First-principles data

| crystal | symmetry | system | functional | remark | result |
|---|---|---|---|---|---|
| HfZrO4 | Pc | oxygen vacancy, ordered alloy, lowest-energy configuration for each charge state | HSE06 | the supercell may bias an open shell's anisotropy; not checked against measurements | min eig(P_ij), elastic dipole tensor, q = +1, E_F − E_VBM = 0 (positive for expansion) -4.4 eV; intermediate principal value of the elastic dipole tensor (positive = expansive) for charge state +1, Fermi level at the VBM -1.1 eV; most positive principal value of the elastic dipole tensor for charge state +1, Fermi level pinned at the VBM (positive for an expansive defect) 1.2 eV |
| bixbyite In2O3 | Ia-3 | interstitial Ca, in the lowest form on its migration path | PBEsol | not checked against measurements | min eig(P_ij), elastic dipole tensor, q = +2, E_F − E_VBM = 0 (positive for expansion) 15.9 eV; intermediate principal value of the elastic dipole tensor (positive = expansive) for charge state +2, Fermi level at the VBM 15.9 eV; most positive principal value of the elastic dipole tensor for charge state +2, Fermi level pinned at the VBM (positive for an expansive defect) 16.8 eV |
| monoclinic HfO2 | P21/c | carbon incorporated on the oxygen sublattice paired with hydrogen in an interstitial position, charge-state-specific ground-state geometry | HSE06 | not checked against measurements | min eig(P_ij), elastic dipole tensor, q = +1, E_F − E_VBM = 0 (positive for expansion) -0.9 eV; intermediate principal value of the elastic dipole tensor (positive = expansive) for charge state +1, Fermi level at the VBM 5.3 eV; most positive principal value of the elastic dipole tensor for charge state +1, Fermi level pinned at the VBM (positive for an expansive defect) 9.3 eV |
| cubic diamond (C) | - | indium at a substitutional site, charge-state-specific ground-state geometry | HSE06 | - | min eig(P_ij), elastic dipole tensor, q = +1, E_F − E_VBM = 0 (positive for expansion) 42.1 eV; intermediate principal value of the elastic dipole tensor (positive = expansive) for charge state +1, Fermi level at the VBM 42.1 eV; most positive principal value of the elastic dipole tensor for charge state +1, Fermi level pinned at the VBM (positive for an expansive defect) 54.1 eV |
| cubic Y2O3 | Ia-3 | zinc incorporated on the yttrium sublattice, charge-state-specific ground-state geometry | r²SCAN | not checked against measurements | min eig(P_ij), elastic dipole tensor, q = -1, E_F − E_VBM = 0 (positive for expansion) -6.7 eV; intermediate principal value of the elastic dipole tensor (positive = expansive) for charge state -1, Fermi level at the VBM -6.7 eV; most positive principal value of the elastic dipole tensor for charge state -1, Fermi level pinned at the VBM (positive for an expansive defect) -2.8 eV |
| fcc Ir | Fm-3m | Ru on Ir's site next to a vacancy of Ir, in the lowest form on its migration path | PBEsol | a rival form or path lies close; this method missed its lab check | lowest principal value of the force dipole tensor (positive when it dilates the crystal) -14.7 eV; second-largest principal component of the elastic dipole tensor (positive if the defect expands the lattice) -14.7 eV; largest principal value of the elastic dipole tensor (positive for lattice expansion) -14.6 eV |
| ZnO | - | lithium incorporated on the zinc sublattice, charge-state-specific ground-state geometry | r²SCAN | unreliable, as a carrier is only weakly bound; not checked against measurements | algebraically smallest eigenvalue of P_ij, the elastic dipole tensor, in the 0 charge state (positive if the crystal expands) -4.4 eV; intermediate eigenvalue of the elastic dipole tensor in charge state 0 (positive for lattice expansion) -4.4 eV; elastic dipole tensor, max. principal value (q = 0, > 0 for expansion) -3.8 eV |
| monoclinic ZrO2 | P21/c | germanium incorporated on the zirconium sublattice paired with an oxygen vacancy, charge-state-specific ground-state geometry | r²SCAN | not checked against measurements | min eig(P_ij), elastic dipole tensor, q = +2, E_F − E_VBM = 0 (positive for expansion) -11.3 eV; intermediate principal value of the elastic dipole tensor (positive = expansive) for charge state +2, Fermi level at the VBM -7.6 eV; most positive principal value of the elastic dipole tensor for charge state +2, Fermi level pinned at the VBM (positive for an expansive defect) 5.3 eV |
| zincblende SiGe | - | nitrogen in an interstitial position, ordered alloy, at the energy minimum of the migration path | r²SCAN | not checked against measurements | min eig(P_ij), elastic dipole tensor, q = -1, E_F − E_VBM = 0 (positive for expansion) -0.2 eV; intermediate principal value of the elastic dipole tensor (positive = expansive) for charge state -1, Fermi level at the VBM 2.1 eV; most positive principal value of the elastic dipole tensor for charge state -1, Fermi level pinned at the VBM (positive for an expansive defect) 9.3 eV |
| AlN | - | platinum incorporated on the aluminum sublattice, charge-state-specific ground-state geometry | HSE06 | not checked against measurements | min eig(P_ij), elastic dipole tensor, q = +1, E_F − E_VBM = 0 (positive for expansion) 5.9 eV; intermediate principal value of the elastic dipole tensor (positive = expansive) for charge state +1, Fermi level at the VBM 7.9 eV; most positive principal value of the elastic dipole tensor for charge state +1, Fermi level pinned at the VBM (positive for an expansive defect) 7.9 eV |
| monoclinic Ga2O3 | - | fluorine incorporated on the oxygen sublattice paired with lithium incorporated on the gallium sublattice, charge-state-specific ground-state geometry | r²SCAN | not checked against measurements | min eig(P_ij), elastic dipole tensor, q = -1, E_F − E_VBM = 0 (positive for expansion) 0.0 eV; intermediate principal value of the elastic dipole tensor (positive = expansive) for charge state -1, Fermi level at the VBM 0.5 eV; most positive principal value of the elastic dipole tensor for charge state -1, Fermi level pinned at the VBM (positive for an expansive defect) 0.9 eV |
| α-quartz SiO2 | P3221 | chromium in an interstitial position, minimum-energy geometry along the jump path | r²SCAN | the supercell may bias an open shell's anisotropy; not checked against measurements | min eig(P_ij), elastic dipole tensor, q = +2, E_F − E_VBM = 0 (positive for expansion) -1.7 eV; intermediate principal value of the elastic dipole tensor (positive = expansive) for charge state +2, Fermi level at the VBM -0.6 eV; most positive principal value of the elastic dipole tensor for charge state +2, Fermi level pinned at the VBM (positive for an expansive defect) 4.9 eV |
| 4H-SiC | - | gallium incorporated on the silicon sublattice, charge-state-specific ground-state geometry | DD-r²SCAN | not checked against measurements | min eig(P_ij), elastic dipole tensor, q = -1, E_F − E_VBM = 0 (positive for expansion) 5.2 eV; intermediate principal value of the elastic dipole tensor (positive = expansive) for charge state -1, Fermi level at the VBM 5.2 eV; most positive principal value of the elastic dipole tensor for charge state -1, Fermi level pinned at the VBM (positive for an expansive defect) 9.2 eV |
| Si | - | iridium in an interstitial position, charge-state-specific ground-state geometry | r²SCAN | the spin is unsure | min eig(P_ij), elastic dipole tensor, q = +1, E_F − E_VBM = 0 (positive for expansion) 3.0 eV; intermediate principal value of the elastic dipole tensor (positive = expansive) for charge state +1, Fermi level at the VBM 7.3 eV; most positive principal value of the elastic dipole tensor for charge state +1, Fermi level pinned at the VBM (positive for an expansive defect) 14.4 eV |
| CuAu-I ordered InGaAs2 | P-4m2 | Mn on Ga's site, an ordered alloy, in its lowest form at each charge | HSE06 | not checked against measurements | min eig(P_ij), elastic dipole tensor, q = -1, E_F − E_VBM = 0 (positive for expansion) 1.5 eV; intermediate principal value of the elastic dipole tensor (positive = expansive) for charge state -1, Fermi level at the VBM 1.5 eV; most positive principal value of the elastic dipole tensor for charge state -1, Fermi level pinned at the VBM (positive for an expansive defect) 2.9 eV |
| GaN | - | phosphorus incorporated on the nitrogen sublattice, charge-state-specific ground-state geometry | HSE06 | not checked against measurements | algebraically smallest eigenvalue of P_ij, the elastic dipole tensor, in the 0 charge state (positive if the crystal expands) 17.7 eV; intermediate eigenvalue of the elastic dipole tensor in charge state 0 (positive for lattice expansion) 17.7 eV; elastic dipole tensor, max. principal value (q = 0, > 0 for expansion) 18.6 eV |
| anatase TiO2 | - | hydrogen in an interstitial position, minimum-energy geometry along the jump path | r²SCAN | a rival form or path lies close; not checked against measurements | min eig(P_ij), elastic dipole tensor, q = +1, E_F − E_VBM = 0 (positive for expansion) 2.3 eV; intermediate principal value of the elastic dipole tensor (positive = expansive) for charge state +1, Fermi level at the VBM 3.5 eV; most positive principal value of the elastic dipole tensor for charge state +1, Fermi level pinned at the VBM (positive for an expansive defect) 4.7 eV |
| InGaZnO4 | P2/m | oxygen vacancy, cations ordered, energetically most favourable configuration at each charge | DD-r²SCAN | not checked against measurements | min eig(P_ij), elastic dipole tensor, q = +2, E_F − E_VBM = 0 (positive for expansion) 0.7 eV; intermediate principal value of the elastic dipole tensor (positive = expansive) for charge state +2, Fermi level at the VBM 6.6 eV; most positive principal value of the elastic dipole tensor for charge state +2, Fermi level pinned at the VBM (positive for an expansive defect) 13.8 eV |
| wurtzite BeO | - | beryllium vacancy, charge-state-specific ground-state geometry | HSE06 | not checked against measurements | min eig(P_ij), elastic dipole tensor, q = -2, E_F − E_VBM = 0 (positive for expansion) -1.2 eV; intermediate principal value of the elastic dipole tensor (positive = expansive) for charge state -2, Fermi level at the VBM 12.3 eV; most positive principal value of the elastic dipole tensor for charge state -2, Fermi level pinned at the VBM (positive for an expansive defect) 12.3 eV |
| theta-Al2O3 | - | magnesium incorporated on the aluminum sublattice paired with hydrogen in an interstitial position, charge-state-specific ground-state geometry | r²SCAN | not checked against measurements | algebraically smallest eigenvalue of P_ij, the elastic dipole tensor, in the 0 charge state (positive if the crystal expands) 2.9 eV; intermediate eigenvalue of the elastic dipole tensor in charge state 0 (positive for lattice expansion) 9.7 eV; elastic dipole tensor, max. principal value (q = 0, > 0 for expansion) 11.7 eV |
| Nb | - | boron in an interstitial position, minimum-energy geometry along the jump path | RPBE | the same calculation in PBEsol missed its lab check | lowest principal value of the force dipole tensor (positive when it dilates the crystal) 8.9 eV; second-largest principal component of the elastic dipole tensor (positive if the defect expands the lattice) 8.9 eV; largest principal value of the elastic dipole tensor (positive for lattice expansion) 16.2 eV |
| C16 CuAl2 | - | iron incorporated on the copper sublattice | r²SCAN | not checked against measurements | lowest principal value of the force dipole tensor (positive when it dilates the crystal) -2.9 eV; second-largest principal component of the elastic dipole tensor (positive if the defect expands the lattice) -0.3 eV; largest principal value of the elastic dipole tensor (positive for lattice expansion) -0.3 eV |
| MgO | - | boron incorporated on the magnesium sublattice paired with an oxygen vacancy, charge-state-specific ground-state geometry | HSE06 | not checked against measurements | min eig(P_ij), elastic dipole tensor, q = +1, E_F − E_VBM = 0 (positive for expansion) 0.3 eV; intermediate principal value of the elastic dipole tensor (positive = expansive) for charge state +1, Fermi level at the VBM 2.0 eV; most positive principal value of the elastic dipole tensor for charge state +1, Fermi level pinned at the VBM (positive for an expansive defect) 8.4 eV |
| Rh | - | ruthenium-vacancy complex, minimum-energy geometry along the jump path | r²SCAN | a rival form or path lies close; the same calculation in PBEsol missed its lab check | lowest principal value of the force dipole tensor (positive when it dilates the crystal) -9.2 eV; second-largest principal component of the elastic dipole tensor (positive if the defect expands the lattice) -9.1 eV; largest principal value of the elastic dipole tensor (positive for lattice expansion) -9.1 eV |